HSE06-D3(BJ)//r2SCAN+rVV10 gives the etch step (*Si)2(*SiI)SiI + HI(g) → (*Si)2SiI2 + *SiHI (HI breaking the Si-Si dimer bond) on Si(100)-(2×1), with one I on each dimer atom (1.18 nm² cell) (remark: r2SCAN+rVV10 missed its lab check on barriers; a lower path may exist; includes the strain of a crowded layer) an activation barrier (from the adsorbed state) of 2.31 eV, a transition-state energy (relative to the separated reactants) of 2.01 eV, a reverse barrier (from an intermediate) of 0.79 eV and an overall barrier (largest rise from any state to a later one) of 2.31 eV.
r2SCAN+rVV10 gives the reaction C6H11* + H2O → C6H12O + H* at a full inhibitor layer of 3-hexyne (bound by hexyne + H* → C6H11*; 2.8 per nm²) on OH-covered Cu2O(100) (5.6 bridging OH per nm²), a model for native Cu oxide (1.43 nm² supercell) (remark: this method missed its lab check on layers' densities and losses; a higher saddle may lie on the way) an activation barrier (from the adsorbed state) of 2.05 eV and a transition-state energy (relative to the separated reactants) of 1.47 eV.
rev-vdW-DF2//r2SCAN+rVV10 predicts that the reaction Cl* + H* → HCl(g) (recombinative desorption) at the two atoms of one dimer (Si-Cl and C-H) on clean Si(001)-(2×1) apart from the reaction site (2.36 nm² surface cell) (remark: r2SCAN+rVV10 missed its lab check on barriers) has an activation barrier of 2.76 eV, a reverse barrier (from the adsorbed products) of 0.10 eV and an overall barrier (largest rise from any state to a later one, desorption included) of 2.90 eV.
rev-vdW-DF2//r2SCAN+rVV10 gives the etch step (*O)3SiF + HF(g) + H2O(g) → (*O)2SiF2 + *OH + H2O(g) (HF breaking the Si-O back bond, with H2O as the proton's relay) on α-cristobalite SiO2(101) with 4.9 single silanols per nm² (1.63 nm² cell) (remark: r2SCAN+rVV10 missed its lab check on barriers; a lower path may exist) an activation barrier (from the adsorbed state) of 1.36 eV, a transition-state energy (relative to the separated reactants) of 0.11 eV and a reverse barrier (from the adsorbed products) of 0.38 eV.
r2SCAN+rVV10 gives the reaction MoO2Br2 → MoO2Br* + Br* on amorphous Al2O3 film surface with an areal OH density of 7.2/nm² (1.11 nm² supercell) (remark: this method missed its lab check on barriers; includes a surface proton's move; one patch of a glass that a learned potential made; other bonds change too; the slab has a lower form) an activation barrier (from the adsorbed state) of 1.26 eV.
ωB97M-V//r2SCAN+rVV10 gives the reaction N-H* + hexyne → N-(hexyne·H)* (hexyne = 3-hexyne) on amorphous Si3N4 with 4.3 NH2 and 4.3 NH per 100 Å² of surface (1.16 nm² supercell) (remark: r2SCAN+rVV10 missed its lab check on barriers; its edge-sharing tetrahedra may be unusually reactive; one patch of a glass that a learned potential made; the slab has a lower form) an activation barrier (from the adsorbed state) of 2.16 eV and a transition-state energy (relative to the separated reactants) of 1.34 eV.
rev-vdW-DF2//r2SCAN+rVV10 predicts that the ligand transfer F* + Hacac → acac* + HF, which hands acac to a top Ga atom (originally bonded to 3 F and 2 O) on fluorinated β-Ga2O3(010) with 11.6 F/nm² (1.37 nm² surface cell) (remark: r2SCAN+rVV10 missed its lab check on barriers; a lower path may exist; the saddle may be that of another motion; the surface is metastable, as it has a lower form) has an activation barrier (from the adsorbed state) of 0.97 eV, a transition-state energy (relative to the separated reactants) of -0.73 eV, a reverse barrier (from the adsorbed products) of 0.49 eV and an overall barrier (largest rise from any state to a later one, desorption included) of 1.06 eV.
HSE06-D3(BJ)//r2SCAN+rVV10 with a ωB97M-V cluster correction predicts that the etch step (*Ge)(*GeH)(*Si)SiF + HF(g) → (*GeH)(*Si)SiF2 + *GeH (HF breaking the Si-Ge back bond) on (2×1)-reconstructed Si0.5Ge0.5(100) surface with each dimer atom terminated by one hydrogen atom (silicon atom with starting bonds of 1.61 Å to fluorine, 2.36 Å to silicon and 2.39 and 2.46 Å to germanium, losing the 2.39 Å bond, 1.22 nm² simulation cell) (remark: r2SCAN+rVV10 missed its lab check on barriers; one random arrangement of the alloy) has an activation barrier (from the adsorbed state) of 1.65 eV, a transition-state energy (relative to the separated reactants) of 1.31 eV and a reverse barrier of 1.99 eV.
r2SCAN+rVV10 predicts that the reaction SiMe3(NHSiMe3) → C6H18NSi2* + H* (by C-H scission; SiMe3(NHSiMe3) = hexamethyldisilazane) on bare Ru(0001) surface (1.01 nm² supercell) (remark: this method missed its lab check on barriers) has an activation barrier (from the adsorbed state) of 0.30 eV and a transition-state energy (relative to the separated reactants) of -0.76 eV.
r2SCAN+rVV10 predicts that the reaction H* + H* → H2(g) (recombinative desorption) at two neighbouring top atoms (Ga-H and Ga-H) on H-covered GaN(0001), strained by +1.5% in its plane (3/4 ML H, 1.08 nm² supercell) (remark: this method missed its lab check on barriers) has an activation barrier of 2.51 eV and a reverse barrier (from the adsorbed products) of 0.35 eV.
HSE06-D3(BJ)//r2SCAN+rVV10 gives the reaction O-H* + Ru(EtCp)(dmpd) → O-Ru(dmpd)* + EtCpH (Ru(EtCp)(dmpd) = (2,4-dimethylpentadienyl)(ethylcyclopentadienyl)ruthenium) on amorphous Ta2O5 film surface with an areal OH density of 4.7/nm² (1.27 nm² supercell) (remark: r2SCAN+rVV10 missed its lab check on barriers; one patch of a glass that a learned potential made; the saddle may be that of another motion; the slab has a lower form) an activation barrier (from the adsorbed state) of 1.64 eV and a transition-state energy (relative to the separated reactants) of -0.04 eV.
HSE06-D3(BJ)//r2SCAN+rVV10 gives the reaction BH2* → BH* + H* (decomposition of an adsorbed fragment; the group's H moves to a surface Ge atom that is three or more bonds from its site, and its B atom bonds to a surface Ge atom that is bonded to its site) at the two atoms of one dimer (Ge-BH2 and Ge-H) on otherwise clean Ge(001)-2x1 strained in plane by +1.5% (2.64 nm² surface cell) (remark: r2SCAN+rVV10 missed its lab check on barriers; the surface rearranged as it relaxed) an activation barrier of 1.85 eV and a reverse barrier of 1.25 eV.
RPBE//r2SCAN+rVV10 gives the reaction MoO2Cl2 → MoOCl2* + O* (dissociative adsorption) on bare Co(0001) surface (0.84 nm² surface cell) (remark: r2SCAN+rVV10 missed its lab check on barriers; other bonds change too) an activation barrier (from an intermediate) of 0.87 eV, a transition-state energy (relative to the separated reactants) of 0.29 eV and a reverse barrier (from an intermediate) of 0.47 eV.
r2SCAN+rVV10 gives the reaction IMe → C5H7N2* + H* (by C-H scission, on the surface's metal atoms; IMe = 1,3-dimethylimidazol-2-ylidene) on pristine (100) surface of TiN (1.16 nm² supercell) (remark: this method missed its lab check on barriers) an activation barrier (from the adsorbed state) of 1.51 eV and a transition-state energy (relative to the separated reactants) of -0.07 eV.
rev-vdW-DF2//r2SCAN+rVV10 predicts that the reaction Cl* + H* → HCl(g) (recombinative desorption) at the two atoms of one dimer (Si-Cl and Si-H) on hydrogen-covered Si(001)-(2×1) surface, apart from the reaction site, with one tin atom directly underneath that site (2.36 nm² surface cell) (remark: r2SCAN+rVV10 missed its lab check on barriers; no saddle was found) has an activation barrier of 2.71 eV.
r2SCAN+rVV10 predicts that the reaction Si(nPr)(OMe)3 → Si(nPr)(OMe)2* + OMe* (Si(nPr)(OMe)3 = trimethoxy(propyl)silane) on a-MoO3 with 4.1 OH/nm² (Mo native oxide model) (1.46 nm² supercell) (remark: this method missed its lab check on barriers; from a constrained structure, not a true saddle; one patch of a glass that a learned potential made) has an activation barrier (from the adsorbed state) of 0.61 eV and a transition-state energy (relative to the separated reactants) of -0.49 eV.
HSE06-D3(BJ)//r2SCAN+rVV10 gives the reaction [C5H7O2]* + Ru(EtCp)2 → EtCp* + [C5H7O2]Ru(EtCp)* (Ru(EtCp)2 = bis(ethylcyclopentadienyl)ruthenium) at a full inhibitor layer of acetylacetone (enol) (bound by Hacac + OH* → C5H7O2* + H2O; 3.3 per nm²) on amorphous HfO2 film surface with an areal OH density of 6.7/nm² (1.19 nm² supercell) (remark: not checked against measurements; crowded by its periodic images; from a constrained structure, not a true saddle; one patch of a glass that a learned potential made) an activation barrier (from the adsorbed state) of 4.85 eV.
rev-vdW-DF2//r2SCAN+rVV10 predicts that the reaction SiMe(NMe2)3 → SiMe(NMe2)2* + NMe2* (SiMe(NMe2)3 = tris(dimethylamino)(methyl)silane) on bare Cu(111) surface (0.88 nm² supercell) (remark: r2SCAN+rVV10 missed its lab check on barriers; crowded by its periodic images) has an activation barrier (from the adsorbed state) of 1.50 eV and a transition-state energy (relative to the separated reactants) of 0.90 eV.
HSE06-D3(BJ)//r2SCAN+rVV10 gives the reaction C4H12NOSi* + H2 → C4H13NOSi + H* at a full inhibitor layer of bis(dimethylamino)dimethylsilane (bound by SiMe2(NMe2)2 + H* → SiC4H12N* + C2H7N; 2.3 per nm²) on hydroxylated m-ZrO2(-111) slab carrying 4.5 bridging OH per nm² (1.33 nm² supercell) (remark: r2SCAN+rVV10 missed its lab check on layers' densities and losses; a higher saddle may lie on the way) an activation barrier (from the adsorbed state) of 1.78 eV and a transition-state energy (relative to the separated reactants) of 1.65 eV.
rev-vdW-DF2 on r2SCAN+rVV10 geometries gives the reaction Hf-N + NH3 → Hf-NH2 + H-N of one molecule with one Hf-N bond in a-Hf2Si2O5N2 (bond with min. ETS among those tested) (remark: barely checked against measurements; a learned potential made the glass; probably about 0.2 eV too low, to judge by coupled cluster on molecules; the search is unsure in glasses with a metal; the attacked bond doesn't fully break; a higher saddle may lie on the way; includes the molecule's move from another atom, where it may react more easily) an activation barrier (from the molecule's lowest state beside the bond) of 1.15 eV.